amorphous In-Ga-Zn oxide (In:Ga:Zn = 1:3:2), O atom (bonded to 1 Ga and 3 Zn; to 1 Ga and 2 Zn without the defect; 2.70 Å from the defect) at an O vacancy holding one H (charge +1; as H on metal; the missing O was bonded to 1 In, 1 Ga and 1 Zn; nearest metals Zn at 1.7 Å, Ga at 2.0 Å, In at 2.6 Å, Ga at 3.1 Å and Ga at 3.2 Å) by DFT-r2SCAN (remark: not checked against measurements; a learned potential made the glass; without the cell's charged background, about 0.2 eV higher per unit of positive charge; with the core hole its sign may differ) → O 1s BE shift (initial state only) vs. mean O BE of the defect-free film 0.73 eV, initial-state O 1s core-level binding energy shift relative to the same atom in the defect-free structure 0.45 eV
free-standing (010) slab of monoclinic (P21/c) ZrO₂ with 6 cation layers, +3% in-plane biaxial strain, unpassivated by r2SCAN+rVV10 (remark: this method missed its lab check) → interlayer relaxation between cation layers 1 and 2 relative to the bulk (numbered from the surface, averaged over both faces) -6.3 %, interlayer relaxation between cation layers 2 and 3 relative to the bulk (numbered from the surface, averaged over both faces) 5.1 %, interlayer relaxation between cation layers 3 and 4 relative to the bulk (numbered from the surface, averaged over both faces) 0.7 %